Simulation summary

Within SCAN, CdLiLaAs2 (P3m1) (-1.5% biaxial strain in the (0001) plane) is found to have a CBM effective mass of 0.44 mₑ.
Within HSE06 hybrid DFT, delafossite CuScO2 (R-3m) (+1.5% biaxial strain in the (11-20) plane) is found to have a CBM effective mass of 0.71 mₑ.
GaIn3Sr2O8 (R-3m) was studied in r2SCAN meta-GGA, where its CBM effective mass equals 0.30 mₑ.
ilmenite-type ZnSiO3 (R-3) (+3.6% uniaxial strain along [0001], other dimensions held) was studied in HSE06 hybrid DFT, where its CBM effective mass equals 0.36 mₑ.
Within r²SCAN+D3(BJ), C4H10F4GeS2 (P21/c) (at 4.5 GPa) (remark: doubtful: two programs disagree under rVV10) is found to have a CBM effective mass of 1.68 mₑ.
Within DFT (PBEsol), K5CuO2Te (P4/mmm) is found to have a CBM effective mass of 0.57 mₑ.
C8H2Cl4O4 (C2/m) (at 4.5 GPa) was studied in rVV10, where its CBM effective mass equals 2.10 mₑ.
VRbP2O8 (C2/m) was studied in r2SCAN meta-GGA (remark: doubtful), where its CBM effective mass equals 1.50 mₑ.
Within TPSS, Cs3Cl2Br (P-3m1) is found to have a CBM effective mass of 0.40 mₑ.
Within r²SCAN+D3(BJ), PtSnHfSe6 (P3m1) is found to have a CBM effective mass of 0.43 mₑ.
Within DFT (PBEsol), ZnSiP2 (Aem2) (on the lattice of ZnGeP2) (remark: doubtful: the gap is so narrow that the bands may be inverted) is found to have a CBM effective mass of 0.29 mₑ. In experiments on unstrained ZnSiP2 (I-42d), the electron mass is 0.11 m_e.
C8H12P4 (P-1) was studied in rVV10, where its CBM effective mass equals 1.68 mₑ.